Simulation summary

At the r2SCAN level, In2Ga2Al3N7 (R3m) shows an electron effective mass of 0.20 m₀.
At the HSE06 level, Au3NbSe2STe (Cm) shows a calculated energy band gap of 1.34 eV.
At the HSE06 level, NaAg2ScCl6 (R-3) (-2% uniaxial strain parallel to [1-100]) shows an atomic volume of 24.5 Å^3/atom.
At the PBEsol level, InTaF6 (Fm-3m) (remark: without LO-TO splitting) shows a highest-frequency Γ mode without LO–TO splitting of 678 cm⁻¹.